Computed values

Compound	Space group	Case	Method	Result
Ti4Ir7Si6	Im-3m	Nb_Ti, 1 in 8	LDA	density of states N(E) averaged over approximately E_F ± 0.4 eV 0.756 states/eV per atom
MgY2CoO6(11-20) surface	R-3	8.1 Å film	HSE06	magnetic moment 0.2 μB/atom